Computed values

compound & case & functional & remark & Zn 2p3/2 core ionization energy (relative to the vacuum level of the surface with no adsorbate, calibrated using one experimental peak) [eV] \\
\hline
hydroxylated (0001) slab of wurtzite ZnO (bridging OH: 5.6 nm⁻²) & surface Zn atom (bonded to 3 O, and to Cl of the adsorbate; 1.1 Å below the adsorbate-free surface's top heavy atom; one of 2 alike) beside the adsorbed product of the step O-H* + ZrCl4 → O-ZrCl3* + HCl, adsorbate coverage of 0.92 per nm² & HSE06 ΔSCF on r²SCAN+rVV10 geometries & its lab check passed, but had no case like this; the slab has an unscreened polarization field; the slab's own field lowers the top's lines by roughly 0.2 eV against the substrate's; its calibration, in a metal, may not carry over; the product may have lower forms & 1024.59 \\